Calculations on the (10-11) surface of V6Fe7 [R-3m] (7.8 Å film) with r2SCAN (remark: doubtful) yield a density of states within about 0.2 eV of the Fermi energy of 0.808 states/eV per atom, a spin polarization ratio near the Fermi energy of -6.42 % and a maximum site-projected spin moment of 3.217 μB. With HSE06, we obtain for a neutral Al vacancy (next to 8 Al, 2 Cu and 2 Ti) in TiAgCuAl9 [P4mm] (24-atom cell, from the pure elements) (remark: doubtful: it includes the strain energy of another functional's geometry) a defect formation enthalpy ΔH_f of 1.2 eV. Calculations on the (0 1 0) face of NbYO4 [P2/c, no. 13] (t_film = 10.8 Å) with MACE-MPA-0 (machine-learned potential) yield a surface energy per unit area of 1.1 J/m². Calculations on B11 AgTi with LDA yield a density of states within about 0.4 eV of the Fermi energy of 0.622 states/eV per atom. With HISS, we obtain for K2MgCl2I2 [I4/mmm] a calculated maximum gap around the Fermi energy of 5.274 eV and a calculated E_gap (HOMO-LUMO) of 5.274 eV. Calculations on the (1 0 0) face of Ba2As [I4/mmm, no. 139] (t_film = 7.4 Å) with PBEsol yield an E_vac − E_F of 2.5 eV. With PET-OMat-S (machine-learned potential), we obtain for a Ti-on-Pd substitution (site 1 of 2) in D022 Pd3Ta [I4/mmm, no. 139] (1/27 substitution) a ΔE_sub of 0.7 eV. Calculations on the (0 0 1) face of Te [Pm-3m, no. 221] (t_film = 9.7 Å) with mBEEF yield a calculated VBM–CBM gap of 0.0 eV. As measured, bulk Te (P3121) has a band gap of 0.33 eV (0 K, direct). With vdW-DF3-opt2, we obtain for a Sr-on-La substitution (site 1 of 2) in AlLaGe [P6_3/mmc, no. 194] (1/12 substitution) a ΔE_sub of 0.6 eV. With HSE06, we obtain for a (110)-cut slab of Al3PtCo2 (thickness: approx. 8 Å, indexing: ordered cell) a density of states within about 0.2 eV of the Fermi energy of 0.318 states/eV per atom, a spin polarization ratio near the Fermi energy of 1.57 % and a maximum site-projected spin moment of 1.763 μB. With r2SCAN, we obtain for a vanadium-on-Ta substitution (next to 12 Co and 4 Ta) in Co8Ta3Ti [P-4m2, no. 115] (1/6 substitution) a density of states within about 0.4 eV of the Fermi energy of 1.043 states/eV per atom, a spin polarization ratio near the Fermi energy of -5.95 %, a total magnetic moment per cell of 22.83 μB and a maximum site-projected spin moment of 1.766 μB. Calculations on BaCaAs2 [P-6m2] with PBEsol yield a G_Hill of 24.29 GPa, an isotropic Young's modulus in the Voigt–Reuss–Hill (VRH) scheme of 61.33 GPa, a C11 of 73.65 GPa, a C12 of 34.21 GPa, a C13 of 24.52 GPa and a C33 of 74.06 GPa. With MACE-MPA-0 (machine-learned potential), we obtain for a neutral C antisite on the B site in PuB2C [R-3m, no. 166] (24-atom supercell, elemental reference states) a defect formation enthalpy ΔH_f of 0.4 eV. Calculations on the (1 1 0) face of half-Heusler RuZrSb (t_film = 6.6 Å) with r²SCAN+SOC yield an E_vac − E_F of 3.9 eV. Calculations on a 2D sheet of Mn2SSe2 [R-3m, no. 166] (1-layer) with HSEsol yield a maximum site-projected spin moment of 4.220 μB. With r²SCAN+rVV10, we obtain for Fe3Pt [R-3m] a density of states within about 0.4 eV of the Fermi energy of 0.571 states/eV per atom, a spin polarization ratio near the Fermi energy of -50.33 % and a maximum site-projected spin moment of 3.016 μB. As measured, Fe3Pt (Cu3Au type, Pm-3m) has an ordered moment of 2.7 μB (for Fe, 4.2 K, atomically ordered). Calculations on a La-on-Y substitution (next to 2 Au and 4 Se) in AuY5Se4 [I4/m, no. 87] (1/20 substitution) with HSE06 yield a ΔE_sub of -0.1 eV. With PBE0, we obtain for an Y-on-Sc substitution in InScTe3 [Cc, no. 9] (1/6 substitution) a calculated maximum gap around the Fermi energy of 1.818 eV and a calculated E_gap (HOMO-LUMO) of 1.818 eV. Calculations on a Sc-on-Lu substitution (site 2 of 3) in Lu3YLa2O9 [P3m1, no. 156] (1/9 substitution) with r²SCAN+D3(BJ) yield a calculated maximum gap around the Fermi energy of 4.264 eV and a calculated E_gap (HOMO-LUMO) of 4.264 eV. With HSE06, we obtain for the (010) surface of TiMo2NbC4 [C2/m] (6.1 Å film) a calculated VBM–CBM gap of 0.0 eV. Calculations on a neutral vacant Sc site in In3Sc2Y2N7 [C2/m, no. 12] (supercell size: 42 atoms) with HSE06 (remark: doubtful: the moment doesn't fit the electron count, so bands are partly filled on this k-mesh) yield a calculated maximum gap around the Fermi energy of 1.624 eV, a calculated E_gap (HOMO-LUMO) of 0.000 eV, a total magnetic moment per cell of 2.5 μB and a maximum site-projected spin moment of 0.450 μB. With r²SCAN+rVV10, we obtain for a sheet of CuP2BiSe6 [R-3] (1 layer) (remark: doubtful) a conduction band minimum below the vacuum level of 4.2 eV. With LDA, we obtain for the (1 0 0) face of AlHg2AgS4 [I-42m, no. 121] (t_film = 5.8 Å) (remark: doubtful: it includes the strain energy of another functional's geometry) a surface energy per unit area of 0.6 J/m². Calculations on a neutral vacant Cu site in CuPtNb [P-6m2, no. 187] (supercell size: 36 atoms) with optPBE-vdW yield a density of states within about 0.4 eV of the Fermi energy of 0.639 states/eV per atom.